Q: What does r2SCAN with HSE06 band edges give for Si on the O site (Si(O)) in Dy2O3 in Ia-3, No. 206 (remark: an unsure finite-size correction; a charge may not be stable; the host's gap may be too narrow; the carriers probably lie mostly on the host's atoms; 4f levels left out)?
A: The transition level above valence band (+5/+4) is 2.10 eV and the transition level below conduction band (+5/+4) is 3.35 eV.

Q: What does r2SCAN+rVV10 give for Sb adatom on freestanding monolayer 1T-PtS2 (remark: such values missed their lab check)?
A: The transition level above valence band (0/-1) is 1.30 eV, the transition level below conduction band (0/-1) is 0.76 eV and the transition level relative to the vacuum level (0/-1) is -5.38 eV.

Q: What does DD-RSH-CAM give for Na on the In site (Na(In)) in bixbyite In2O3 (on the 24d site with 6 O neighbours at a mean 2.19 Å) (remark: a charge may not be stable; the host's gap may be too wide)?
A: The transition level above valence band (+2/+1) is 1.23 eV and the transition level below conduction band (+2/+1) is 2.45 eV.

Task: estimate the r2SCAN+rVV10 with HSE06 band edges result for La on Al's site in AlSb in F-43m (remark: spin-orbit coupling matters here, and is left out; less sure for a partly filled d or f shell; a charge may not be stable).
Answer: transition level above valence band (+1/0) 0.05 eV and transition level below conduction band (+1/0) 1.71 eV

Q: What does DFT-HSE06 give for interstitial Ti in beta-Si3N4 in P63/m (net spin 1 μB at charge -1 and 0 μB at charge -2) (remark: one charge is never the lowest (negative U))?
A: The transition level above valence band (-1/-2) is 4.68 eV and the transition level below conduction band (-1/-2) is 1.09 eV.

Q: What does r2SCAN+rVV10 with HSE06 band edges give for a Mo interstitial defect (Mo(i)) in α-SnO in P4/nmm, No. 129 (remark: an unsure finite-size correction; a lower state may be missing; less sure for a partly filled d or f shell; this method missed its lab check)?
A: The transition level above valence band (+1/0) is 0.23 eV and the transition level below conduction band (+1/0) is 0.04 eV.

Task: estimate the dielectric-dependent range-separated hybrid r2SCAN result for carbon atom replacing sulfur in a free-standing 2H-MoS2 monolayer (remark: a charge is only barely stable; such values missed their lab check).
Answer: transition level above valence band (+1/0) 0.07 eV, transition level below conduction band (+1/0) 2.69 eV and transition level relative to the vacuum level (+1/0) -6.59 eV

Task: estimate the DD-r2SCAN result for a C–N defect pair (C(O)–N(O)) in HfZrO4 in Pc, No. 7 (an ordered alloy, in its lowest form at each charge) (remark: its two charges lie on unlike sites or axes; not checked against measurements).
Answer: transition level above valence band (+3/+1) 3.27 eV, pressure coefficient of the transition level's height above the valence band (+3/+1) -7 meV/GPa and pressure coefficient of the transition level's depth below the conduction band (+3/+1) 20 meV/GPa

Task: estimate the r2SCAN+rVV10 result for S-substitutional Sn in freestanding ML 1T-HfS2 (remark: depends on the cell's size; such values missed their lab check).
Answer: transition level above valence band (+1/0) 1.42 eV, transition level below conduction band (+1/0) 0.21 eV and transition level relative to the vacuum level (+1/0) -5.29 eV

Task: estimate the r2SCAN+rVV10 on r2SCAN geometries result for an extra Cu atom in hydrogenated amorphous carbon (a-C:H) with 36% H (mean over cells' lowest sites) (remark: not checked against measurements; the glass is a bond-switching model).
Answer: transition level above valence band (+1/0) 0.73 eV and transition level above valence band (0/-1) 2.19 eV

Q: What does G₀W₀@r2SCAN + r2SCAN relaxation energies give for interstitial Mo in tetragonal BaTiO3 in P4mm (remark: the perfect host is probably unstable at 0 K; a lower state may be missing; less sure for a partly filled d or f shell; an unsure finite-size correction; the host's gap is unsure; not converged with the cell's size; not checked against measurements)?
A: The transition level above valence band (+6/+5) is 1.37 eV.

Q: What does HSE06 + a hydrogenic model with r2SCAN's band mass give for an Ag interstitial defect (Ag(i)) in B-Ta2O5 in C2/c, No. 15 (remark: a lower state may be missing; less sure for a partly filled d or f shell; the host's gap is unsure; this method missed its lab check)?
A: The transition level above valence band (+1/0) is 4.73 eV and the transition level below conduction band (+1/0) is 0.03 eV.